Within rev-vdW-DF2, cyclo-[C(C(CH2)2)CH(O)CHC(C)CHCH] on Ru(0001) is found to have a net Bader charge on the adsorbate of -1.47 e, a work function change on adsorption (one adsorbate per 1.59 nm²) of -0.60 eV and a highest harmonic wavenumber of the adsorbate of 3083 cm-1.